Simulation summary

DFT-r2SCAN gives MnNi6Ge (space group P4/mmm, tetragonal) a NN Mn–Ni separation of 2.50 Å, a NN Ni–Ge separation of 2.50 Å and a nearest-neighbour Ni–Ni distance of 2.50 Å.
r²SCAN+rVV10 gives Rb3SBr (space group Pnma, orthorhombic) a magnitude of the Br quadrupole coupling constant of 21.8 MHz and a highest ν_NQR(Br) of 12.4 MHz.
DFT-r2SCAN predicts that Ni2AuIn (space group P4/mmm, tetragonal) has a density of states at the Fermi level of 0.24 per eV per atom.
r²SCAN+rVV10 shifted to the HSE06 gap gives LiGaCl4 (space group I-4) an index of refraction at 589 nm for light polarized perpendicular to the c-axis of 1.69 and a real part of the refractive index for E ∥ c at 589 nm of 1.70.
r²SCAN+rVV10 predicts that Sr2GaBiSb (space group Pmmn, orthorhombic) has a density of states at the Fermi level of 0.35 per eV per atom.
r²SCAN+U predicts that Mn8O13F3 (space group Pm) has a NN Mn–O separation of 1.84 Å and a NN Mn–F separation of 1.97 Å.
r²SCAN+rVV10 gives Ca2GaGeP (space group P21/m) a magnitude of the Ge quadrupole coupling constant of 13.5 MHz, a highest ν_NQR(Ge) of 2.25 MHz, a Vzz(P) of 4.96 ×10²¹ V/m² and a phosphorus electric field gradient (EFG) asymmetry parameter of 0.86.
DFT-r2SCAN predicts that Sr5Pd2Au2 (space group Cmce, orthorhombic) has a C44 of 18.9 GPa, a C55 of 11.0 GPa and a C66 of -0.3 GPa.
r²SCAN+rVV10 predicts that NaAgSbBr6 (space group P312, trigonal) has a mean Na Bader volume of 9.8 Å3, a mean Ag Bader volume of 19.4 Å3, a mean Sb Bader volume of 18.0 Å3 and a mean Br Bader volume of 37.1 Å3.
r²SCAN+U shifted to the HSE06 gap predicts that MnGe(BO3)2 (space group R-3) has an index of refraction at 589 nm for light polarized perpendicular to the c-axis of 1.84 and a real part of the refractive index for E ∥ c at 589 nm of 1.76.
DFT-r2SCAN predicts that Cu2ZrTe2Se (space group C2/m) has a real relative permittivity (n² − k²) at 633 nm of 12 and an Im(ε) at 633 nm of 7.9.
DFT-r2SCAN predicts that Ca6CuGa5 (space group Cmmm, orthorhombic) has a NN Ca–Cu separation of 3.11 Å and a NN Ca–Ga separation of 3.12 Å.